{"compound": "Cd4TeSe3", "space_group": "Pm-3m", "method": "GGA-PBEsol", "remark": "doubtful: the cell and its end members may not have kept one structure", "mixing energy relative to CdTe and CdSe in the Fm3̄m structure [meV atom⁻¹]": 28.50}
{"compound": "Cd₂TeSe", "space_group": "P4/mmm", "method": "PBEsol+D3", "remark": "doubtful: it includes the strain energy of another functional's geometry", "mixing energy relative to CdTe and CdSe in the Fm3̄m structure [meV atom⁻¹]": 33.82}